[HSE06 hybrid DFT] zincite (ZnO), complex formed by a silicon substitutional on zinc and a copper substitutional on zinc, charge +2, spin 1/2, about C1 symmetry, nucleus: Zn with 4 O at 1.96 to 2.00 Å, 3.18 Å from the atom with the most spin (remark: the isotropic part lacks core polarization): ⁶⁷Zn A-tensor principal value closest to zero = 0.55 MHz, intermediate-magnitude principal value of the ⁶⁷Zn hyperfine tensor = 1.61 MHz, largest-magnitude principal value of the ⁶⁷Zn hyperfine tensor = 3.00 MHz